DFT results

r²SCAN+rVV10 with dielectric-dependent hybrid r²SCAN band edges gives I-42d ZnSnP2(100) on I-42d MgSiAs2(001), fit 3 (remark: not checked against measurements) a valence offset (film less substrate) of 0.18 eV and a conduction offset (film less substrate) of -0.01 eV.

r²SCAN+rVV10 with HSE06 band edges gives the Mg$_{4}$Nb$_{2}$O$_{9}$ (0001) (P$\bar{3}$c1)/Cs$_{2}$S (001) (Pnma) heterointerface a valence offset (film less substrate) of -3.30 eV and a conduction offset (film less substrate) of -1.27 eV.